{"compound": "InGaZnO4 in the amorphous phase", "system": "O atom (neighbours Ga at 1.97 Å (which has 5 O), Zn at 2.11 Å (5 O), In at 2.16 Å (5 O), In at 2.33 Å (4 O); 3.54 Å from the defect) at an O vacancy (charge 0; the missing O was bonded to 2 In, 1 Ga and 1 Zn; nearest metals In at 1.9 Å, Zn at 2.0 Å, Ga at 2.0 Å, In at 2.1 Å and Zn at 3.3 Å)", "method": "r²SCAN", "remark": "not checked against measurements; a learned potential made the glass; with the core hole its sign may differ", "initial-state O 1s binding-energy shift (relative to its element's mean in the defect-free film) [eV]": 0.58, "initial-state O 1s binding-energy shift (relative to the same atom without the defect) [eV]": 0.65}